## fcc Rn
r2SCAN+D3(BJ) results
Poisson's ratio (Hill average): 0.250

## tetragonal Ce₂CuRuSi₂ (P4̄m2)
LDA results
density of states within about 0.2 eV of the Fermi level: 2.331 states/eV per atom
spin polarisation near the Fermi level: 24.64 %
largest spin moment on one atom: 0.299 μB

## trigonal Co₂Al₂Sn (P3̄m1), lattice parameters set to Co₂Al₂Ge values
WC results
density of states within about 0.2 eV of the Fermi level: 0.557 states/eV per atom

## tetragonal Zr₂PdCu (P4/mmm)
PET-OMAD-S (machine-learned potential) results
volume: 17.4 Å³/atom

## CuAl8 (I4/mmm)
GGA-PBEsol results
density of states within about 0.2 eV of the Fermi level: 0.323 states/eV per atom
shear modulus (Hill average): 46.84 GPa
Young's modulus (Hill average): 119.9 GPa
elastic constant C11: 158.0 GPa
elastic constant C12: 58.67 GPa
elastic constant C13: 58.03 GPa

## tetragonal CaWMnP₂ (I4̄m2), +2% strain applied along the [100] axis
PET-OMat-S (machine-learned potential) results
energy relative to the unstrained cell: 1.004 meV/atom
uniaxial stress, positive in tension: 0.840 GPa

## Y2Cu2Se (P-6m2), on the lattice of Y2Cu2Te
HSE results
density of states within about 0.2 eV of the Fermi level: 0.417 states/eV per atom

## monoclinic CH₅NS₂ (Pc), P = 4 GPa
HSE06+D3 results
calculated band gap: 2.18 eV

## orthorhombic ordered Sn₃Te₀.₅Se₀.₅ (Pmm2), +1.6% (010) biaxial strain
r²SCAN results
volume: 29.8 Å³/atom

## tetragonal DyCu₂Ga₂ (I4/mmm)
r²SCAN results
remark: doubtful: it includes the strain energy of another functional's geometry
formation energy: -0.43 eV/atom

## trigonal U₄ReOsAl₆ (P3̄m1)
GGA-PBEsol results
lattice constant a: 5.215 Å
lattice constant c: 8.982 Å
density: 11.70 g/cm³
mean distance to the nearest neighbour: 2.762 Å
shortest distance from Os to its first shell of neighbours: 2.691 Å
longest distance from Os to its first shell of neighbours: 3.039 Å

## monoclinic C₆H₉GaF₃NO (P2₁/c)
LDA results
hole mass (harmonic mean over directions): 3.837 m_e